First-principles data

formula & space group & system & theory & result \\
\hline
MoLaO$_{4}$ & C2/c & 300 K & r2SCAN+U & ω at 50% κ$_{ph}$ accumulation 61 cm^-1; ω at 90% κ$_{ph}$ accumulation 329 cm^-1 \\
BaLaCuSe3 & Pnma & - & r2SCAN and r2SCAN+rVV10 & highest polar LO phonon frequency 216 cm^-1 \\
In$_{3}$Te$_{4}$ & R$\bar{3}$m & - & PBEsol + SOC & energy below which phonons contribute half of the electrical resistivity at 77 K 6.4 meV \\
Ti$_{2}$Sr$_{3}$O$_{5}$F$_{4}$ & I4/mmm & p-type transport & r2SCAN + SOC & thermoelectric power (TEP) at 900 K with doping of 1e+18 per cubic centimetre 715 uV/K; thermoelectric power (TEP) at 900 K with doping of 1e+19 per cubic centimetre 516 uV/K; thermoelectric power (TEP) at 900 K with doping of 1e+20 per cubic centimetre 319 uV/K; thermoelectric power (TEP) at 900 K with doping of 1e+21 per cubic centimetre 128 uV/K \\